Calculated properties

VMo2S4 (space group P-1, No. 2), Ti_V, on 1 of 4 sublattice sites
functional: DFT-PBEsol
spin polarisation in the vicinity of the Fermi level: -4.98 %
net spin magnetisation per cell: 1.5 Bohr magnetons
highest spin magnetic moment among all atomic sites: 1.400 Bohr magnetons

TaMnPt2 (space group P4/mmm, No. 123), neutral V_Ta, 32-atom cell, chemical potentials of the pure elements
functional: DFT-PBEsol
formation energy E_f: 2.27 eV

Y3AuZn2 (space group P-3m1, No. 164)
functional: DFT (r2SCAN)
DOS near EF (about ±0.4 eV): 0.660 states/eV per atom

AgPd7 (space group C2/m, No. 12)
functional: EAM (force field)
mixing enthalpy (reference states: Ag and Pd, both in space group P63/mmc): 25.92 meV per atom

Sr2LuBiO6 (010) surface (space group P21/c, No. 14), 8.9 Å slab
functional: DFT (r2SCAN)
γ_surf: 1.29 J m⁻²

Fr3IrF6 (space group Fm-3m, No. 225), neutral V_F, supercell size: 30 atoms
functional: RS-DDH
remark: doubtful: differences from other cells or methods may come from unequal k-meshes, smearings or other settings
highest spin magnetic moment among all atomic sites: 0.524 Bohr magnetons

UPdGa (space group P31m, No. 157), neutral V_Ga, supercell size: 27 atoms
functional: DFT-PBEsol
DOS near EF (about ±0.4 eV): 1.903 states/eV per atom
spin polarisation in the vicinity of the Fermi level: 61.02 %
net spin magnetisation per cell: 19.43 Bohr magnetons
highest spin magnetic moment among all atomic sites: 1.906 Bohr magnetons

Ag3BiTe4 (space group C2/m, No. 12)
functional: r2SCAN+SOC
DOS near EF (about ±0.4 eV): 0.413 states/eV per atom

MoCo5 (10-10) surface (space group P-62m, No. 189), 7.5 Å slab
functional: DFT-PBEsol
magnetic moment per atom: 0.83 μ_B/atom

Ir2Rh (space group P-3m1), (10-11) surface, 11.0 Å film
functional: r2SCAN+SOC
work function φ: 5.26 eV

C2N2H5Cl (space group Cmc21, No. 36), 2D form, 1L
functional: TASK
effective mass of electrons: 3.26 m₀

TaNb2W3Al2 (space group C2, No. 5)
functional: DFT (r2SCAN)
ρ: 12.36 g/cm^3
average nearest-neighbor distance ⟨dNN⟩: 2.604 angstrom
a: 7.154 angstrom
b: 7.172 angstrom
c-axis length: 5.092 angstrom
conventional unit-cell parameter β: 90.35 °

TiAu4 (space group I4/m), (101) surface, 13.5 Å film
functional: DFT (r2SCAN)
average nearest-neighbor distance ⟨dNN⟩: 2.750 angstrom
slab thickness between the outermost nuclei: 12.88 angstrom
smallest interatomic separation: 2.653 angstrom

Pd8AgZn2, slab model of the (010) surface, ca. 10 Å thick, in the ordered crystal's own setting, outermost Pd sites occupied by Ni
functional: DFT (r2SCAN)
magnetic moment per atom: 0.15 μ_B/atom

Hf2NiSi2 (space group P4/mbm, No. 127)
functional: DFT-PBEsol
lowest zone-center optical phonon frequency (negative if imaginary): 71.39 cm^-1

TaFeB4 (space group P6/mmm, No. 191)
functional: PET-OMat-S (machine-learned potential)
remark: without LO-TO splitting
highest-frequency Γ mode without LO–TO splitting: 788 cm^-1